Calculated properties

[r²SCAN] Be1 Hg2 Pt6 (P-3m1, #164): formation energy = -0.09 eV per atom
[r²SCAN] Co13 La6 Pb1 (I4/mcm, #140): formation energy = -0.12 eV per atom